First-principles data

According to GGA-PBEsol, MgAuPtAl (F-43m) has a D(E) averaged from about 0.2 eV below to about 0.2 eV above E$_{F}$ of 0.283 states/eV per atom, a ⟨v$_{F}$⟩ of 11.62 10⁵ m/s, an isotropic shear modulus μ (Hill approximation) of 35.48 GPa, an E$_{VRH}$ of 98.26 GPa, a second-order elastic constant C$_{11}$ of 159.8 GPa and a second-order elastic constant C$_{12}$ of 133.3 GPa. According to TM, 2H-YCuO$_{2}$ has a V/N of 15 A^3/atom.